Compound & Symmetry & Case & Theory & Remark & Result \\
\hline
ScLuLa$_{6}$O$_{2}$ & Fm-3m, No. 225 & -0.5% isotropic strain within the (001) plane & r²SCAN+D3(BJ) & - & average DOS within approximately ±0.2 eV of the Fermi level 0.811 states/eV per atom; energy difference ΔE with respect to the unstrained lattice 0.455 meV atom⁻¹; average in-plane stress (σ$_{xx}$ + σ$_{yy}$)/2 (tensile > 0) -0.521 GPa \\
CuNb$_{4}$ & Fmmm, No. 69 & - & r²SCAN & - & average DOS within approximately ±0.2 eV of the Fermi level 0.871 states/eV per atom \\
Hg$_{4}$AuZr & P6/mmm, No. 191 & - & LDA & - & average DOS within approximately ±0.2 eV of the Fermi level 0.497 states/eV per atom \\
GaAlY & P-6m2, No. 187 & - & HSE & - & average DOS within approximately ±0.2 eV of the Fermi level 0.388 states/eV per atom; ⟨v$_{F}$⟩ 7.067 10⁵ m/s \\
InMn$_{2}$C$_{2}$ & Cmmm, No. 65 & - & BEEF-vdW & not the ground state & average DOS within approximately ±0.2 eV of the Fermi level 0.449 states/eV per atom; spin polarization P close to the Fermi level -23.36 %; max. atomic spin moment m$_{s}$ 3.276 μB \\
LaZn$_{3}$Ca$_{2}$ & P4/mmm, No. 123 & - & r²SCAN+rVV10 & - & average DOS within approximately ±0.2 eV of the Fermi level 0.802 states/eV per atom \\
W$_{2}$P$_{3}$ & P-6m2, No. 187 & - & rev-vdW-DF2 & - & average DOS within approximately ±0.2 eV of the Fermi level 0.247 states/eV per atom \\
Ba4SbP & P4/mmm & - & r²SCAN & - & average DOS within approximately ±0.2 eV of the Fermi level 0.552 states/eV per atom; direction-averaged Drude plasma frequency 2.206 eV; in-plane Drude plasma frequency 2.160 eV; c-axis Drude plasma frequency 2.296 eV; ρ$_{0λ}$ averaged over transport directions 42.49 10⁻¹⁶ Ω m²; ab-plane ρ × λ 43.09 10⁻¹⁶ Ω m² \\
AlNiCo$_{2}$ & P4/mmm, No. 123 & - & HSE & - & average DOS within approximately ±0.2 eV of the Fermi level 0.267 states/eV per atom; spin polarization P close to the Fermi level 2.36 %; max. atomic spin moment m$_{s}$ 1.990 μB \\
In$_{2}$Au & Fm-3m, No. 225 & uniaxial strain ε = +0.8% along [111] & GGA-PBEsol & - & average DOS within approximately ±0.2 eV of the Fermi level 0.345 states/eV per atom; ⟨v$_{F}$⟩ 11.52 10⁵ m/s; energy difference ΔE with respect to the unstrained lattice 0.096 meV atom⁻¹; σ$_{uniaxial}$ (tensile > 0) 0.344 GPa \\
GaAl2N2P & P3m1 & -2.25% uniaxial strain along [11-20], other dimensions held & r²SCAN & - & average DOS within approximately ±0.2 eV of the Fermi level 0.070 states/eV per atom; ρ$_{0λ}$ averaged over transport directions 88.76 10⁻¹⁶ Ω m²; energy difference ΔE with respect to the unstrained lattice 5.286 meV atom⁻¹; σ$_{uniaxial}$ (tensile > 0) -5.569 GPa \\
Mo3Cu & Immm & - & LDA (VWN) & - & average DOS within approximately ±0.2 eV of the Fermi level 0.798 states/eV per atom; ⟨v$_{F}$⟩ 4.030 10⁵ m/s \\
Mo3N & R-3c & - & HISS & - & average DOS within approximately ±0.2 eV of the Fermi level 0.493 states/eV per atom \\
AlGa$_{4}$N$_{4}$As & R3m, No. 160 & - & HSE & - & average DOS within approximately ±0.2 eV of the Fermi level 0.073 states/eV per atom \\
hexagonal VSi$_{2}$ & - & +1.5% [11-20]/[1-100] shear strain & LDA & - & average DOS within approximately ±0.2 eV of the Fermi level 0.585 states/eV per atom; energy difference ΔE with respect to the unstrained lattice 1.459 meV atom⁻¹; shear stress τ 2.544 GPa \\
GaCdZn$_{2}$Sr & I4mm, No. 107 & - & rev-vdW-DF2 & - & average DOS within approximately ±0.2 eV of the Fermi level 0.448 states/eV per atom \\
GaHf$_{2}$N & P6$_{3}$/mmc, No. 194 & uniaxial strain ε = +1% along [1-100] & LDA & - & average DOS within approximately ±0.2 eV of the Fermi level 0.303 states/eV per atom \\
Pt$_{3}$Pd & I4/mmm, No. 139 & in the unit cell of PdCu$_{3}$ & GGA-PBEsol & - & average DOS within approximately ±0.2 eV of the Fermi level 1.298 states/eV per atom; ⟨v$_{F}$⟩ 4.238 10⁵ m/s; direction-averaged Drude plasma frequency 8.556 eV; in-plane Drude plasma frequency 8.855 eV; c-axis Drude plasma frequency 7.925 eV; ρ$_{0λ}$ averaged over transport directions 3.789 10⁻¹⁶ Ω m² \\
AlNiTa & Imma, No. 74 & in the unit cell of TaAgAl & GGA-PBEsol & - & average DOS within approximately ±0.2 eV of the Fermi level 1.152 states/eV per atom \\
Ga$_{3}$ZnY$_{2}$ & P3m1, No. 156 & - & HSE & - & average DOS within approximately ±0.2 eV of the Fermi level 0.392 states/eV per atom \\
Ba2YZrO6 & C2/m & - & AM05+U & - & average DOS within approximately ±0.2 eV of the Fermi level 1.065 states/eV per atom \\
SnPd$_{2}$Li & Fm-3m, No. 225 & - & BEEF-vdW & - & average DOS within approximately ±0.2 eV of the Fermi level 0.410 states/eV per atom; ⟨v$_{F}$⟩ 8.561 10⁵ m/s \\
Co$_{2}$LuGe$_{2}$ & I4/mmm, No. 139 & under uniaxial strain of +3% in the [001] direction, other dimensions fixed & LDA & - & average DOS within approximately ±0.2 eV of the Fermi level 0.546 states/eV per atom; energy difference ΔE with respect to the unstrained lattice 9.112 meV atom⁻¹; σ$_{uniaxial}$ (tensile > 0) 6.769 GPa \\
Zr$_{4}$AsN$_{2}$S & P-6m2, No. 187 & - & GGA-PBEsol & - & average DOS within approximately ±0.2 eV of the Fermi level 0.371 states/eV per atom; VRH shear modulus G 107.5 GPa; E$_{VRH}$ 270.6 GPa; stiffness matrix element C11 293.2 GPa; stiffness matrix element C12 112.6 GPa; stiffness matrix element C13 136.9 GPa \\